Computed values

Within PET-OMat-S (machine-learned potential), ZnSiS3 in R3c (uniaxial strain ε = -1% along [0001]) is found to have an E(ε) − E(0) of 0.570 meV/atom and a σ_uniaxial (tensile > 0) of -1.087 GPa.